Simulation summary

Compound; Symmetry; experiment; Theory; Result
AlIn3N4; P3m1; -; DFT (PBE); "density ρ 6.044 g cm⁻³; ⟨dNN⟩ 2.070 angstrom; lattice parameter a 3.462 angstrom; lattice parameter c 11.31 angstrom; average bond length from Al to its 4 closest atoms 2.018 angstrom; average bond length from In to its 4 closest atoms 2.158 angstrom"
SnGeC2; Cm, no. 8; -; DFT (PBEsol); "density ρ 6.496 g cm⁻³; ⟨dNN⟩ 2.023 angstrom; lattice parameter a 5.865 angstrom; lattice constant b 10.15 angstrom; lattice parameter c 5.546 angstrom; interaxial angle β in the conventional cell 90.01 deg"
In4GaSb3P2; Imm2, no. 44; -; DFT (PBEsol); "density ρ 5.422 g cm⁻³; ⟨dNN⟩ 2.565 angstrom; lattice parameter a 4.367 angstrom; lattice constant b 21.76 angstrom; lattice parameter c 6.164 angstrom; average bond length from P to its 4 closest atoms 2.531 angstrom"
Mg10Al3In; Cm, no. 8; -; DFT (PBE); "density ρ 2.371 g cm⁻³; ⟨dNN⟩ 2.900 angstrom; lattice parameter a 15.53 angstrom; lattice constant b 6.110 angstrom; lattice parameter c 7.268 angstrom; interaxial angle β in the conventional cell 117.0 deg"
HfZrSi2O8; I-4, no. 82; -; DFT (PBE); "density ρ 6.262 g cm⁻³; ⟨dNN⟩ 1.754 angstrom; lattice parameter a 4.771 angstrom; lattice parameter c 10.58 angstrom; average bond length from Si to its 4 closest atoms 1.675 angstrom"
VRu2IrO8; Pm, no. 6; -; DFT-LDA; "density ρ 7.966 g cm⁻³; ⟨dNN⟩ 1.902 angstrom; lattice parameter a 4.437 angstrom; lattice constant b 3.031 angstrom; lattice parameter c 8.886 angstrom; interaxial angle β in the conventional cell 90.16 deg"
zinc-blende GeC; F-43m; -; DFT (PBE); "density ρ 5.749 g cm⁻³; ⟨dNN⟩ 1.995 angstrom; average bond length from C to its 4 closest atoms 1.995 angstrom; average bond length from Ge to its 4 closest atoms 1.995 angstrom"
FePdSn2Pb2; C2, no. 5; -; DFT (PBEsol); "density ρ 10.79 g cm⁻³; ⟨dNN⟩ 2.827 angstrom; lattice parameter a 8.717 angstrom; lattice constant b 6.634 angstrom; lattice parameter c 5.672 angstrom; interaxial angle β in the conventional cell 130.2 deg"
Sc3YAl2N6; C2; -; DFT (PBE); "density ρ 4.424 g cm⁻³; ⟨dNN⟩ 2.087 angstrom; lattice parameter a 5.401 angstrom; lattice constant b 9.727 angstrom; lattice parameter c 5.399 angstrom; interaxial angle β in the conventional cell 106.8 deg"
Ti2TaVSi8; C222, no. 21; -; DFT (PBEsol); "density ρ 5.639 g cm⁻³; ⟨dNN⟩ 2.499 angstrom; lattice parameter a 8.137 angstrom; lattice constant b 8.478 angstrom; lattice parameter c 4.715 angstrom; average bond length from V to its 10 closest atoms 2.613 angstrom"
Bi3SbS2TeSe3; Cm; -; r2SCAN+D3(BJ); "density ρ 6.852 g cm⁻³; ⟨dNN⟩ 2.826 angstrom; lattice parameter a 19.59 angstrom; lattice constant b 4.116 angstrom; lattice parameter c 7.129 angstrom; interaxial angle β in the conventional cell 96.86 deg"
MnCoBi3Sb; Pm, no. 6; -; DFT (PBE); "density ρ 9.913 g cm⁻³; ⟨dNN⟩ 2.630 angstrom; lattice parameter a 5.842 angstrom; lattice constant b 3.627 angstrom; lattice parameter c 6.819 angstrom; interaxial angle β in the conventional cell 90.85 deg"
In4Bi3P; I4mm, no. 107; -; DFT (PBEsol); "density ρ 8.395 g cm⁻³; ⟨dNN⟩ 2.865 angstrom; lattice parameter a 6.751 angstrom; lattice parameter c 9.698 angstrom; average bond length from Bi to its 4 closest atoms 3.074 angstrom; average bond length from P to its 4 closest atoms 2.740 angstrom"
Pt3ZnNi2; C2/m, no. 12; -; DFT (PBE); "density ρ 15.41 g cm⁻³; ⟨dNN⟩ 2.630 angstrom; lattice parameter a 8.223 angstrom; lattice constant b 3.895 angstrom; lattice parameter c 5.334 angstrom; interaxial angle β in the conventional cell 104.4 deg"
ZrTi2N3; C2/c, no. 15; -; DFT (PBEsol); "density ρ 6.205 g cm⁻³; ⟨dNN⟩ 2.122 angstrom; lattice parameter a 5.315 angstrom; lattice constant b 9.211 angstrom; lattice parameter c 5.307 angstrom; interaxial angle β in the conventional cell 109.4 deg"
HfZrCoNi3Si4; P2, no. 3; -; DFT (r2SCAN); "density ρ 7.632 g cm⁻³; ⟨dNN⟩ 2.369 angstrom; lattice parameter a 5.286 angstrom; lattice constant b 5.291 angstrom; lattice parameter c 5.479 angstrom; interaxial angle β in the conventional cell 118.8 deg"
gahnite (ZnAl2O4); -; density 4.55 g/cm³ (gahnite), a = 8.085 Å (gahnite, spinel, 299 K, X-ray diffraction); DFT-LDA; "density ρ 4.747 g cm⁻³; ⟨dNN⟩ 1.902 angstrom; lattice parameter a 8.006 angstrom; average bond length from Zn to its 4 closest atoms 1.924 angstrom"
Al4Sb3N; P-43m; -; DFT (PBE); "density ρ 4.298 g cm⁻³; ⟨dNN⟩ 2.263 angstrom; lattice parameter a 5.731 angstrom; mean Al NN distance 2.018 angstrom"